First-principles data

Task: estimate the r²SCAN+rVV10 result for trisilylamine adsorbed on α-cristobalite SiO2(101) with 4.9 F per nm² (coverage 0.61 per nm², intact).
Answer: shortest non-bonded adsorbate Si to surface F distance 3.28 Å